Simulation summary

compound	symmetry	functional	result
HfNiGe	Pnma	PBE	density 11.08 g/cm3; energy relative to competing phases -64 meV atom⁻¹; cohesive energy 5.70 eV atom⁻¹; electronic density of states at the Fermi level N(EF) 0.15 per eV per atom
PtZrSe2S2	P-3m1	r2SCAN+rVV10	formation energy from the elements -1.12 eV atom⁻¹
Zn2NCl	P-4m2	r2SCAN	magnetization M 0.00 Bohr magnetons per atom
Ca3Ru4Ge4	I-43m	r2SCAN	formation energy from the elements -0.56 eV atom⁻¹
NH4PCl4	P-1	r2SCAN+D4	average volume per atom 19.2 Å³ per atom
KInSn2	P212121	r2SCAN	formation energy from the elements -0.28 eV atom⁻¹
DyNi4In	F-43m	PBE	density 9.69 g/cm3; energy relative to competing phases -41 meV atom⁻¹; electronic density of states at the Fermi level N(EF) 0.76 per eV per atom
Ba2ZrSnO6	Fm-3m	HSEsol	average volume per atom 14.0 Å³ per atom